Computed values

When Hf6N9Ra2 (No. 2) is calculated with DFT-r2SCAN, the net magnetic moment is 0.00 μB per atom. When Nb2S2Ta3Ti2 (No. 139) is calculated with DFT-r2SCAN, the computed band gap is 0.00 eV. We ran r²SCAN+rVV10 on InLiP2Se6 (No. 163) and found that its density is 4.55 g/cm³, its energy above competing phases is -30 meV/atom and its cohesive energy is 3.29 eV/atom. We ran r²SCAN+rVV10 on the (0001) surface of KPt2Te3 (R-3m) and found that its surface energy is 0.21 J/m². We ran DFT-r2SCAN on Ta4MoCN4 (C2) and found that its net magnetic moment is 0.00 μB per atom. When As12Nd11Se11 (No. 6) is calculated with r²SCAN+rVV10, the mean surface energy of the equilibrium shape is 0.67 J/m², the share of the equilibrium shape on its main form of face is 48 %, the flatness of the equilibrium shape is 2.05, the elongation of the equilibrium shape is 1.01 and the formation energy of a 5 nm particle is -1.490 eV per atom. When Zn2GeO4 (P4122) is calculated with DFT-r2SCAN, the shear modulus is 78 GPa and the Young's modulus is 205 GPa. When HfInLiS6Zr (No. 15) is calculated with r²SCAN+rVV10, the bulk modulus is 53 GPa.